Computed values

tetragonal SrAl<sub>2</sub>Te<sub>4</sub> in I422, No. 97 | the study of doping limits (r²SCAN+rVV10, against HSE06's band edges) | E<sub>C</sub> − E<sub>F</sub> at the n-type doping limit 0.20 eV | p-type doping limit above the VBM 0.31 eV | lower of the n-type and p-type doping limits 0.20 eV
KSmP2S6 in P21 | the study of doping limits (r²SCAN+rVV10, against HSE06's band edges) | E<sub>C</sub> − E<sub>F</sub> at the n-type doping limit 0.98 eV | p-type doping limit above the VBM 0.56 eV
chalcopyrite LiInSe<sub>2</sub> | the study of doping limits (r²SCAN, against HSE06's band edges) | E<sub>C</sub> − E<sub>F</sub> at the n-type doping limit -0.16 eV | p-type doping limit above the VBM 0.54 eV
tetragonal Zn<sub>2</sub>GeSe<sub>4</sub> in I-42m, No. 121 | the study of doping limits (r²SCAN, against HSE06's band edges) | E<sub>C</sub> − E<sub>F</sub> at the n-type doping limit 0.59 eV | p-type doping limit above the VBM 0.44 eV | lower of the n-type and p-type doping limits 0.44 eV
tetragonal Cd<sub>2</sub>OS in I-42d, No. 122 | the study of doping limits (r²SCAN, against HSE06's band edges) | E<sub>C</sub> − E<sub>F</sub> at the n-type doping limit -1.93 eV | p-type doping limit above the VBM 0.63 eV | lower of the n-type and p-type doping limits -1.93 eV
Co2Si-type Sr<sub>2</sub>Ge | the study of doping limits (r²SCAN, against HSE06's band edges) | E<sub>C</sub> − E<sub>F</sub> at the n-type doping limit -0.603 eV | p-type doping limit above the VBM -0.30 eV
orthorhombic BiAsTe<sub>3</sub> in Pnma, No. 62 | the study of doping limits (r²SCAN+rVV10, against HSE06's band edges) | E<sub>C</sub> − E<sub>F</sub> at the n-type doping limit 0.329 eV | p-type doping limit above the VBM 0.16 eV
tetragonal BaAgSF in P4/nmm, No. 129 | the study of doping limits (r²SCAN+rVV10, against HSE06's band edges) | E<sub>C</sub> − E<sub>F</sub> at the n-type doping limit 1.15 eV
monoclinic Ba<sub>7</sub>B<sub>4</sub>Se<sub>13</sub> in C2/c, No. 15 | the study of doping limits (r²SCAN+rVV10, against HSE06's band edges) | E<sub>C</sub> − E<sub>F</sub> at the n-type doping limit 0.68 eV | p-type doping limit above the VBM -0.10 eV | max(n-type doping limit below CBM, p-type doping limit above VBM) 0.68 eV
Ho2Te3 in Fddd | the study of doping limits (r²SCAN+rVV10, against HSE06's band edges) | E<sub>C</sub> − E<sub>F</sub> at the n-type doping limit -0.92 eV | p-type doping limit above the VBM 0.05 eV
double perovskite Ba2YSbO6 in Fm-3m | the study of doping limits (r²SCAN, against HSE06's band edges) | E<sub>C</sub> − E<sub>F</sub> at the n-type doping limit 1.68 eV | p-type doping limit above the VBM 0.78 eV
fergusonite YNbO<sub>4</sub> in C2/c, No. 15 | the study of doping limits (r²SCAN, against HSE06's band edges) | E<sub>C</sub> − E<sub>F</sub> at the n-type doping limit 0.43 eV | p-type doping limit above the VBM 1.25 eV
MgBeTe2 in I-42d | the study of doping limits (r²SCAN+rVV10, against HSE06's band edges) | E<sub>C</sub> − E<sub>F</sub> at the n-type doping limit 0.58 eV | p-type doping limit above the VBM -0.30 eV | lower of the n-type and p-type doping limits -0.30 eV
hexagonal MoSi<sub>2</sub> | the study of doping limits (r²SCAN, against HSE06's band edges) | E<sub>C</sub> − E<sub>F</sub> at the n-type doping limit 0.26 eV | p-type doping limit above the VBM -1.76 eV | lower of the n-type and p-type doping limits -1.76 eV
CdGaPS in R3m | the study of doping limits (r²SCAN, against HSE06's band edges) | E<sub>C</sub> − E<sub>F</sub> at the n-type doping limit -0.09 eV | p-type doping limit above the VBM 0.45 eV | max(n-type doping limit below CBM, p-type doping limit above VBM) 0.45 eV
chalcopyrite ZnSiP<sub>2</sub> in I-42d, No. 122 | the study of doping limits (r²SCAN, against HSE06's band edges) | E<sub>C</sub> − E<sub>F</sub> at the n-type doping limit -0.05 eV | p-type doping limit above the VBM -0.06 eV | max(n-type doping limit below CBM, p-type doping limit above VBM) -0.05 eV
stannite Cu<sub>2</sub>ZnSiS<sub>4</sub> in I-42m, No. 121 | the study of doping limits (r²SCAN, against HSE06's band edges) | E<sub>C</sub> − E<sub>F</sub> at the n-type doping limit 1.41 eV | p-type doping limit above the VBM 0.20 eV
orthorhombic LaNdTe<sub>3</sub> in Pnma, No. 62 | the study of doping limits (r²SCAN+rVV10, against HSE06's band edges) | E<sub>C</sub> − E<sub>F</sub> at the n-type doping limit -1.18 eV | p-type doping limit above the VBM -0.31 eV | lower of the n-type and p-type doping limits -1.18 eV
tetragonal Cd<sub>5</sub>Al<sub>2</sub>Te<sub>8</sub> in I-4m2, No. 119 | the study of doping limits (r²SCAN+rVV10, against HSE06's band edges) | E<sub>C</sub> − E<sub>F</sub> at the n-type doping limit 0.40 eV | p-type doping limit above the VBM 0.45 eV | lower of the n-type and p-type doping limits 0.40 eV
orthorhombic ZnSiN2 in Pna21 | the study of doping limits (r²SCAN+rVV10, against HSE06's band edges) | E<sub>C</sub> − E<sub>F</sub> at the n-type doping limit 0.733 eV | p-type doping limit above the VBM 1.36 eV
orthorhombic InAsTe<sub>3</sub> in Cmc2<sub>1</sub>, No. 36 | the study of doping limits (r²SCAN+rVV10, against HSE06's band edges) | E<sub>C</sub> − E<sub>F</sub> at the n-type doping limit -0.11 eV | p-type doping limit above the VBM 0.07 eV
cubic Ge<sub>3</sub>P<sub>4</sub> in P-43m, No. 215 | the study of doping limits (r²SCAN, against HSE06's band edges) | E<sub>C</sub> − E<sub>F</sub> at the n-type doping limit -0.88 eV | p-type doping limit above the VBM 0.09 eV
monoclinic Na<sub>5</sub>AgGe<sub>2</sub>S<sub>7</sub> in C2/c, No. 15 | the study of doping limits (r²SCAN, against HSE06's band edges) | E<sub>C</sub> − E<sub>F</sub> at the n-type doping limit 1.08 eV | p-type doping limit above the VBM 0.26 eV | max(n-type doping limit below CBM, p-type doping limit above VBM) 1.08 eV
tetragonal ordered AgGa<sub>0.5</sub>Al<sub>0.5</sub>Se<sub>2</sub> in I-4, No. 82 | the study of doping limits (r²SCAN+rVV10, against HSE06's band edges) | E<sub>C</sub> − E<sub>F</sub> at the n-type doping limit 0.67 eV | p-type doping limit above the VBM -0.16 eV
tetragonal Ga<sub>4</sub>GeSb<sub>2</sub>Te in I-42m, No. 121 | the study of doping limits (r²SCAN+rVV10, against HSE06's band edges) | E<sub>C</sub> − E<sub>F</sub> at the n-type doping limit 0.57 eV | p-type doping limit above the VBM -0.05 eV
tetragonal CuHg<sub>2</sub>BS<sub>4</sub> in I-4, No. 82 | the study of doping limits (r²SCAN, against HSE06's band edges) | E<sub>C</sub> − E<sub>F</sub> at the n-type doping limit 0.469 eV | p-type doping limit above the VBM 0.12 eV
monoclinic Cu<sub>2</sub>ZnSnTeSe<sub>3</sub> in Cm, No. 8 | the study of doping limits (r²SCAN+rVV10, against HSE06's band edges) | E<sub>C</sub> − E<sub>F</sub> at the n-type doping limit 0.26 eV | p-type doping limit above the VBM -0.14 eV